Task: estimate the LAK on r2SCAN geometries result for InGaZnO4:Re (R3m, 11.1% substitution on the In site, [Re] = 1.4×10²¹ cm⁻³) (crystalline, Ga and Zn in distinct layers, ordered neutral dopants, lattice constants fixed at pristine r2SCAN values, SOC neglected) (remark: not checked against measurements).
Answer: computed mean energy of the majority-spin Re d level in the gap above the valence band edge 0.72 eV, computed lower edge of the majority-spin in-gap Re d band relative to the VBM 0.57 eV, computed majority-spin Re d gap-level top, E − E_VBM 0.80 eV, filling of the majority-spin Re d level in the gap 100 % and Re character of the majority spin in-gap Re d level 64 %

Task: estimate the harmonic transition-state theory on RPBE//rev-vdW-DF2 result for the surface step HI* + O* → OH* + I* on an Mo(110) slab carrying 10.7 preadsorbed O atoms per nm² (A = 1.12 nm²) (remark: the layer has a lower arrangement that the search missed).
Answer: log10 of the forward rate constant in s⁻¹ at 200 °C, per site at unit coverages 2.6, log10 of the forward rate constant in s⁻¹ at 300 °C, per site at unit coverages 4.4, log10 of the forward rate constant in s⁻¹ at 400 °C, per site at unit coverages 5.6 and log₁₀(k_−1/s⁻¹), reverse step, per site with θ = 1 for each reacting adsorbate, T = 300 °C -2.5

Task: estimate the r2SCAN on r2SCAN+rVV10 geometries result for an I atom (bonded to Ti) of intact adsorbed TiI4 on bare Si(100), with buckled dimers (p(2×2)) (coverage 0.85 per nm²) (remark: at best metastable, as a reacted form is lower; a charge-transfer final state, so the main line may lie higher).
Answer: Bader charge on I in the core-hole state, including the charge of the hole 0.09 e and adsorbate's uptake of Bader electrons in response to core ionisation (overstates the charge transfer) 0.44

Q: What does r2SCAN+rVV10//rev-vdW-DF2 give for MoBr2(a) → MoBr(a) + Br(a) on Si-terminated t-MoSi2(112) predosed to a coverage of 12.1 O atoms/nm² (A = 1.24 nm²) (remark: the same calculation in rev-vdW-DF2 missed its lab check on clean surfaces' barriers; the surface itself rearranges; the layer rearranges into a higher form than its reference, and a lower one may exist; the layer has a lower arrangement that the search missed; the saddle has no imaginary mode on a rigid slab; may include a further rebuilding of the surface)?
A: The reverse reaction barrier with respect to separately adsorbed products is 1.57 eV.

Task: estimate the rev-vdW-DF2 result for IrCl(CO)3 adsorbate on the Si-terminated (011) surface of IrSi (axis setting b < a < c) precovered with 10.2 H atoms per nm² (A = 1.57 nm²) (remark: the layer rearranges into a higher form than its reference, and a lower one may exist).
Answer: Ir–Cl bond distance in the adsorbate 2.68 angstrom

Task: estimate the ωB97M-V/SMD//B3LYP-D4 result for Si(OH)3–OSi(CH3)3 in an aqueous environment (dash indicates the target bond, before onset of attack).
Answer: Si-O Wiberg bond order (bond to the leaving group) 0.76, IAO-derived charge of the silicon center 1.96 e, partial charge on the leaving oxygen from intrinsic atomic orbital analysis -1.01 e, energy of the highest occupied molecular orbital -10.325 eV and E(LUMO) (may correspond to a diffuse state) 0.655 eV

Q: What does r²SCAN give for an O atom (bonded to 1 Ga and 3 Zn; 3.57 Å from the defect) at an O vacancy with one H 2.7 Å away (charge -1; as H on metal; the missing O was bonded to 1 In and 3 Zn; the metals nearest to the vacant site are Zn at 1.6 Å, Zn at 1.8 Å, In at 2.0 Å, Zn at 2.2 Å and Zn at 3.1 Å) in amorphous In-Ga-Zn oxide (In:Ga:Zn = 5:1:6) (remark: such values missed their lab check; a learned potential made the glass; it may ionize in a larger cell; metals trap two of the electrons, and in HSE06 such forms are almost never as stable as charge +1)?
A: The ¹⁷O QCC (C_Q) is -3.90 MHz and the electric field gradient asymmetry parameter is 0.16.

Task: estimate the transition-state theory on rev-vdW-DF2//r2SCAN+rVV10 result for the etch step CH3F(g) → CH3 (on 1 O) + F (on 2 Zr) (CH3F breaking its C-F bond) on bare monoclinic ZrO2(001) (1.07 nm² cell) (remark: not checked against measurements; the surface is metastable, as it has a lower form).
Answer: log10 of the rate of passage through the TS in s⁻¹ per free site from the gas-phase reactant at 1 Torr and 250 °C -2.6, log10 of the rate of passage through the TS in s⁻¹ per free site from the gas-phase reactant at 1 Torr and 600 °C -0.6, log10 of the rate constant in s⁻¹ for reaction from the adsorbed state at 25 °C -6.6, log10 of the rate constant in s⁻¹ for reaction from the adsorbed state at 250 °C 1.5 and log10 of the rate constant in s⁻¹ for reaction from the adsorbed state at 600 °C 5.9